DFT results

Calculations on SrMg2N2 in P-3m1, #164 with HSE06 yield a calculated lowest direct bandgap of 2.97 eV. With r2SCAN+rVV10, we obtain for CsScHf3Te2S6 in P-3m1 a density of 4.82 g cm⁻³, a ΔE vs. competing phases of 1 meV per atom and a cohesion energy of 5.44 eV/atom.